{"formula": "aqueous conversion of [Fe(C5H7O2)2(H2O)2]⁺ (octahedral, sextet, ligand bound by 4 carbonyl O) to [Fe(C5H7O2)2(H2O)]⁺ (trigonal bipyramidal, sextet, ligand bound by 4 carbonyl O)", "case": "balanced by liquid water; ligand, in any protonation state: acetylacetonate", "xc": "r²SCAN-D4/SMD//B3LYP-D4 with no outer waters", "remark": "not checked against measurements", "standard Gibbs energy change at 25 °C [kJ/mol]": 22.4}
{"formula": "the aqueous conversion of [Hg(C3H3O4)(H2O)4]⁺ (distorted trigonal bipyramidal, singlet, ligand bound by 1 carboxyl O, protonated at carboxyl O) to [Hg(C3H3O4)(H2O)5]⁺ (octahedral, singlet, ligand bound by 1 carboxyl O, protonated at carboxyl O)", "case": "balanced by liquid water; ligand, in any protonation state: malonate", "xc": "LC-ωPBE-D3(BJ)/SMD//B3LYP-D4 with no outer waters", "remark": "not checked against measurements", "standard Gibbs energy change at 25 °C [kJ/mol]": 10.1}